Calculated properties

- reaction Cu(hfac)(vtms)(g) + 1/2 CH3CH2OH(g) → Cu(s) + Hhfac(g) + vtms(g) + 1/2 CH3CHO(g), Hhfac: hexafluoroacetylacetone (enol), hfac: hexafluoroacetylacetonate, vtms: vinyltrimethylsilane, SiC5H12: RPBE//rev-vdW-DF2 (remark: this method missed its lab check, putting depositions too far uphill) E_elec(products) − E_elec(reactants) 0.27 eV, Gibbs free energy of reaction at 200 °C and 1 bar partial pressure of each gas -0.70 eV, Gibbs free energy of reaction at 300 °C and 1 bar partial pressure of each gas -0.88 eV, Gibbs free energy of reaction at 400 °C and 1 bar partial pressure of each gas -1.06 eV
- reaction Co(iPr-dad)2(g) + 10 H2(g) → Co(s) + 4 HCN(g) + 12 CH4(g), iPr-dad: 1,4-diisopropyl-1,4-diazabutadiene: rev-vdW-DF2 (remark: this method missed its lab check, putting depositions too far uphill) E_elec(products) − E_elec(reactants) -3.18 eV, Gibbs free energy of reaction at 200 °C and 1 bar partial pressure of each gas -7.14 eV, Gibbs free energy of reaction at 300 °C and 1 bar partial pressure of each gas -8.10 eV, Gibbs free energy of reaction at 400 °C and 1 bar partial pressure of each gas -9.02 eV
- reaction 7/5 WO2Cl2(g) + 4/5 SiH(CH3)3(g) → W(s) + 2/5 WOCl3(g) + 4/5 SiCl2(g) + 12/5 CO(g) + 4 H2(g): rev-vdW-DF2 (remark: this method missed its lab check, putting depositions too far uphill) E_elec(products) − E_elec(reactants) 6.90 eV, Gibbs free energy of reaction at 200 °C and 1 bar partial pressure of each gas 2.71 eV, Gibbs free energy of reaction at 300 °C and 1 bar partial pressure of each gas 2.00 eV, Gibbs free energy of reaction at 400 °C and 1 bar partial pressure of each gas 1.29 eV